First-principles data

| Compound | Symmetry | Case | Theory | Remark | Result |
|---|---|---|---|---|---|
| reaction ReI(g) + e⁻ → Re⁺(g) + I⁻(g) + e⁻ | - | - | ωB97M-V//ωB97X-D3(BJ) | not checked against measurements; a ground state's spin is unsure | thermochemical threshold energy at 0 K 6.74 eV |
| reaction TiCp2* + H* → Ti(Cp)* + CpH* on Si-terminated C54-TiSi2(111) | - | - | harmonic transition-state theory on RPBE//rev-vdW-DF2 | the saddle is only one stage's, and another may be higher; DFT didn't follow the whole path | log10 of the forward rate constant in s⁻¹ (200 °C, per site at unit coverages) -7.9; log10 of the forward rate constant in s⁻¹ (300 °C, per site at unit coverages) -4.5; log10 of the forward rate constant in s⁻¹ (400 °C, per site at unit coverages) -2.0; log10 of the backward rate constant in s⁻¹ (300 °C, per site at unit coverages) -6.8 |
| ZnO | - | V_Zn-N_O pair, charge +1, spin 1, about C1 symmetry, nucleus: O with 4 Zn at 1.94 to 1.98 Å, 3.34 Å from the atom with the most spin | HSE06 hybrid DFT | - | isotropic ¹⁷O hyperfine coupling a -3.68 MHz; axial ¹⁷O hyperfine coupling b (A∥ = a + 2b) -1.32 MHz; quadrupole coupling eQVzz/h of ¹⁷O -0.53 MHz; field-gradient asymmetry η 0.72; net spin on the atom (in its Voronoi cell) 0.014 electrons; net s spin on the atom (in its PAW sphere) 0.001 electrons |
| cleavage of the MoOBr3–Br bond in gas-phase MoOBr4 | - | - | B2GP-PLYP-D3(BJ)//ωB97X-D3(BJ) | not checked against measurements | bond dissociation energy at 0 K 1.61 eV |
| single Mn atom on freestanding 1H-phase WS2 monolayer with both S atoms removed from each of two neighbouring columns | - | where the adatom comes to rest | r2SCAN+rVV10 | - | Bader charge of Mn 0.62 e; Hirshfeld moment of Mn 3.85 μB; net spin moment 3 μB; shortest Mn-W distance 2.56 Å; shortest Mn-S distance 2.62 Å |
| the reaction Al(C2H5)F* → Al(C2H5)* + F* on Al/Rh-terminated RhAl(110) | - | - | RPBE//rev-vdW-DF2 | - | activation barrier from the adsorbed reactant 0.67 eV |
| InGaZnO4 in the amorphous phase | - | In atom (neighbours O at 2.06, 2.07, 2.11 and 2.64 Å; nearest metal Ga at 3.28 Å; 1.91 Å from the defect) with the most spin in its sphere at an O vacancy (charge +1; the missing O was bonded to 2 In and 1 Ga; nearest metals In at 1.9 Å, In at 2.0 Å, Ga at 2.6 Å, Ga at 2.7 Å and In at 3.5 Å) | LAK on r2SCAN geometries | a learned potential made the glass | net s spin on the atom (in its PAW sphere) 0.097 electrons; net p spin on the atom (in its PAW sphere) 0.077 electrons; net d spin on the atom (in its PAW sphere) 0.000 electrons |
| V_O with 2 added H near the a-HfO2/a-InGaZn4O7 interface | - | distance from interface 1 into the amorphous InGaZn4O7: 0.6 Å | HISS | one site in one model; one charge is only metastable; the glass itself may hold the carrier; the same calculation in HSE06 missed its lab check | transition level above valence band of amorphous InGaZn4O7 (+2/0) 3.93 eV |
| HCHO* on Al-terminated Al3Ti(110) | - | - | RPBE//rev-vdW-DF2 | the same calculation in rev-vdW-DF2 missed its lab check | adsorption energy (negative if bound) -0.82 eV; formation energy (against CH4(g), H2O(g) and H2(g)) 1.55 eV |
| freestanding 6-cation-layer (001) slab cleaved from bulk C2/m β-Ga2O3 | - | 12.2 × 3.0 × 5.8 Å cell setting, 2×1 lateral supercell, uptake of 2 HF per 37 Å² of each surface | LDA on r2SCAN+rVV10 geometries | not checked against measurements | surface energy (mean of both faces, relative to the crystal and free HF at 0 K) -0.58 J/m2; energy relative to the bulk β (C2/m) phase and free HF at 0 K -112.5 meV per cation; energy change from the bare film (per HF taken up, negative if favorable) -2.648 eV |
| AlN | - | Er_Al, charge state 0, defect concentration 1×10²⁰ cm⁻³, orientational average | PBEsol (partly with r2SCAN force constants) + T-matrix and Boltzmann transport | the same calculation in r2SCAN missed its lab check | lattice thermal conductivity at 200 K 132 W/(m K); lattice thermal conductivity at 400 K 87.6 W/(m K); lattice thermal conductivity at 600 K 64.9 W/(m K) |
| substitutional B impurity at a lattice site 2.2 Å beneath the (110) surface of Ta | - | - | RPBE on rescaled rev-vdW-DF2 geometries | the same calculation in rev-vdW-DF2 missed its lab check on pure metals; a host atom moved far off its site | substitution energy (B taken from gaseous BH3 minus 3/2 H2, Ta returned to solid Ta) 0.28 eV; segregation energy (from the like site 4.6 Å deep, negative if this site is favored) -0.66 eV |
| monoclinic HfO2 | P21/c | C migration by the interstitial mechanism, path: the lowest for long-range travel along one line, charge +4 | DFT (PBEsol) | a rival form or path lies close; not checked against measurements | migration volume (positive if pressure raises the barrier) -11.3 Å³; slope of the migration barrier with tensile biaxial strain in the (001) plane -64 meV/%; slope of the migration barrier with tensile strain under uniaxial stress along [100] 187 meV/% |
| first transition state in the aqueous cleavage of the Si-O bond of Si(CH3)3-OSi(OH)3 (a cluster model of a silylated oxide or low-k film) by acetic acid | - | 3 further explicit waters, etchant at 1 mol/L, associative path; at this point: Si-O forms and 2 H transfers | B3LYP-D4/C-PCM | - | Si-O distance (bond to the leaving group) 1.820 Å; magnitude of the imaginary frequency 61 cm-1; Si-O distance (forming bond) 2.262 Å; angle between the forming bond and the bond to the leaving group 173 degrees |
| gas-phase ion-pair formation e⁻ + AlMe3(OMe2) → AlMe2(OMe2)⁺ + CH3⁻ + e⁻ | - | - | B2GP-PLYP-D3(BJ)//ωB97X-D3(BJ) | not checked against measurements | thermochemical threshold energy at 0 K 8.27 eV |
| α-Al2O3 | R-3c | O_i, ground-state configuration in each charge state | HSE06 hybrid DFT | not checked against measurements | change in formation energy at a hydrostatic volume change of -1.5% (charge 0) 187 meV; change in formation energy at a hydrostatic volume change of +1.5% (charge 0) -182 meV; change in formation energy at +2% biaxial strain in the (001) plane (charge 0) -457 meV; change in formation energy at -1% strain under uniaxial stress along [100] in the most favourable orientation (charge 0) 38 meV; change in formation energy at +1% strain under uniaxial stress along [100] in the most favourable orientation (charge 0) -102 meV |